Computed values

Task: estimate the r²SCAN result for Rh4TaSc3 (P4/mmm).
Answer: formation energy per atom -0.88 eV per atom

Task: estimate the r²SCAN result for Al5Ni3 (C2/c).
Answer: atomic volume 12.9 A^3/atom

Task: estimate the r²SCAN result for Zn6AuPt (R-3m).
Answer: platinum 5d occupation number per atom 9.4, platinum 5d band centre (filled states only, Fermi level at zero) -3.75 eV, gold 5d occupation number per atom 9.8, gold 5d band centre (filled states only, Fermi level at zero) -5.57 eV, zinc 3d occupation number per atom 10 and zinc 3d band centre (filled states only, Fermi level at zero) -8.08 eV

Task: estimate the r²SCAN result for Y6Ge3SeS2 (C2/m).
Answer: formation energy per atom -1.67 eV per atom

Task: estimate the r2SCAN+rVV10 result for C15H17NO2 (P-1).
Answer: splitting of the top two valence bands 0.06 eV

Q: What does r2SCAN+U give for RhGaMnO6 (P42nm)?
A: The total magnetic moment per atom is 0.11 μ_B/atom.

Q: What does r2SCAN with spin–orbit coupling give for AlGaIn2Se6 (C2/c)?
A: The hole-band spin splitting is 0.00 meV, the coefficient α of the SOC-induced valence-band spin splitting is 0.00 eV Å, the spin splitting ΔCB is 0.00 meV and the spin-splitting coefficient αCB is 0.00 eV Å.

Q: What does r2SCAN+rVV10 give for Sn2(OH)2Cl6·5H2O (C2/c)?
A: The atomic volume is 13.5 A^3/atom.

Task: estimate the r2SCAN+rVV10 result for PdBa8O2 (C2/m).
Answer: elastic tensor component C46 -0.2 GPa

Task: estimate the r²SCAN result for Zr3PdIn4 (P4/mmm).
Answer: K0 107 GPa

Task: estimate the r²SCAN result for Zn2SrGeSi (I4mm).
Answer: average interband dielectric loss factor ε″ over the 800–2500 nm band 10

Q: What does r²SCAN give for SrMgCd2F8 (P2/m)?
A: The magnitude of the Mg quadrupole coupling constant is 2.63 MHz, the position of the highest-frequency peak in the magnesium NQR spectrum is 0.729 MHz, the principal EFG component Vzz at the Cd site is 5.66 ×10²¹ V/m² and the asymmetry parameter η of the Cd EFG tensor is 0.39.